BaCu2O3 [Cmmm] was studied in MN12-L, where its calculated band gap equals 0.00 eV.